(101)-oriented α-cristobalite SiO2 with a single-silanol surface concentration of 4.9 × 10¹⁴ cm⁻², C atom (in C4H12NO3Si; bonded to 3 H and Si) of the adsorbed product of the step O-SiMe2(NMe2)* + O3 → O-SiMe(NMe2)(OOOMe)* (earlier: SiMe2(NMe2)2 binds at O-H and loses NMe2 as HNMe2), 0.61 nm⁻² coverage
functional: r²SCAN ΔSCF on r²SCAN+rVV10 geometries
remark: its lab check passed, but had no case like this; the product may have lower forms
core-level C 1s binding energy (from the vacuum level of the adsorbate-free surface, calibrated to one measured line): 289.83 eV